[transition-state theory on r2SCAN+rVV10] single Ir atom adsorbed at a close-packed step of Ag(100) (remark: this method missed its lab check on barriers; the adatom is metastable, as it's lower once it enters or rearranges the surface): per-path rate constant for interlayer hopping down the step at 25 °C = 3.7e-11 s⁻¹, per-path rate constant for interlayer hopping down the step at 100 °C = 1.6e-06 s⁻¹, per-path rate constant for interlayer hopping down the step at 250 °C = 0.31 s⁻¹, per-path rate constant for interlayer hopping down the step at 400 °C = 260 s⁻¹
[transition-state theory on PBEsol] single Ni atom adsorbed at a close-packed step of V(110) (remark: the same calculation in r2SCAN+rVV10 missed its lab check on barriers; the adatom is metastable, as it's lower once it enters or rearranges the surface): per-path rate constant for interlayer hopping down the step at 25 °C = 1.5e-08 s⁻¹, per-path rate constant for interlayer hopping down the step at 100 °C = 0.00017 s⁻¹, per-path rate constant for interlayer hopping down the step at 250 °C = 7.2 s⁻¹, per-path rate constant for interlayer hopping down the step at 400 °C = 2600 s⁻¹
[transition-state theory on r2SCAN+rVV10 with PBEsol's prefactor] adsorbed Cr monomer at a type-B step (triangular microfacet) on Pt(111) (remark: this method missed its lab check on barriers; the slab's magnetism may be an artefact): per-path rate constant for interlayer hopping down the step at 25 °C = 1300 s⁻¹, per-path rate constant for interlayer hopping down the step at 100 °C = 93000 s⁻¹, per-path rate constant for interlayer hopping down the step at 250 °C = 1.3e+07 s⁻¹, per-path rate constant for interlayer hopping down the step at 400 °C = 1.9e+08 s⁻¹
[transition-state theory on r2SCAN+rVV10] a single W adatom at a B step (with a triangular microfacet) of Ir(111) (remark: this method missed its lab check on barriers; the search for paths was incomplete; the adatom is metastable, as it's lower once it enters or rearranges the surface; a saddle lies slightly off the traced path): per-path rate constant for interlayer hopping down the step at 25 °C = 2100 s⁻¹, per-path rate constant for interlayer hopping down the step at 100 °C = 140000 s⁻¹, per-path rate constant for interlayer hopping down the step at 250 °C = 1.7e+07 s⁻¹, per-path rate constant for interlayer hopping down the step at 400 °C = 2.3e+08 s⁻¹
[transition-state theory on r2SCAN+rVV10 with PBEsol's prefactor] adsorbed Cu monomer at a type-B step (triangular microfacet) on Pd(111) (remark: this method missed its lab check on barriers; the slab's magnetism may be an artefact): per-path rate constant for interlayer hopping down the step at 25 °C = 80 s⁻¹, per-path rate constant for interlayer hopping down the step at 100 °C = 10000 s⁻¹, per-path rate constant for interlayer hopping down the step at 250 °C = 2.6e+06 s⁻¹, per-path rate constant for interlayer hopping down the step at 400 °C = 5.5e+07 s⁻¹
[transition-state theory on PBEsol with r2SCAN+rVV10's prefactor] adsorbed Ru monomer at a type-B step (triangular microfacet) on Os(0001) (remark: the same calculation in r2SCAN+rVV10 missed its lab check on barriers; functionals disagree on its spin): per-path rate constant for interlayer hopping down the step at 25 °C = 13000 s⁻¹, per-path rate constant for interlayer hopping down the step at 100 °C = 580000 s⁻¹, per-path rate constant for interlayer hopping down the step at 250 °C = 4.3e+07 s⁻¹, per-path rate constant for interlayer hopping down the step at 400 °C = 4.7e+08 s⁻¹
[transition-state theory on RPBE with r2SCAN+rVV10's prefactor] a single Pd adatom at an A step (with a square microfacet) of Al(111) (remark: the same calculation in r2SCAN+rVV10 missed its lab check on barriers; the adatom is metastable, as it's lower once it enters or rearranges the surface): per-path rate constant for interlayer hopping down the step at 25 °C = 520 s⁻¹, per-path rate constant for interlayer hopping down the step at 100 °C = 47000 s⁻¹, per-path rate constant for interlayer hopping down the step at 250 °C = 7.9e+06 s⁻¹, per-path rate constant for interlayer hopping down the step at 400 °C = 1.4e+08 s⁻¹
[transition-state theory on PBEsol] lone Fe adatom at a square-microfaceted A step on Ru(0001) (remark: the same calculation in r2SCAN+rVV10 missed its lab check on barriers): per-path rate constant for interlayer hopping down the step at 25 °C = 20 s⁻¹, per-path rate constant for interlayer hopping down the step at 100 °C = 3500 s⁻¹, per-path rate constant for interlayer hopping down the step at 250 °C = 1.3e+06 s⁻¹, per-path rate constant for interlayer hopping down the step at 400 °C = 3.4e+07 s⁻¹